C2H5N3O3 (Cc), under an applied pressure of 2 GPa by HISS (remark: doubtful) → mh* (harmonic average over directions) 3.338 mₑ
KFeO3 (R-3) by HSE06 (remark: doubtful) → mh* (harmonic average over directions) 2.143 mₑ
SrFeAlSe4 (P4/nbm), at 2 GPa by PBEsol → net magnetic moment μ 0.66 Bohr magnetons per atom
CdHfSiO5 (C2/c) by HSE06 → average volume per atom 13.0 Å3/atom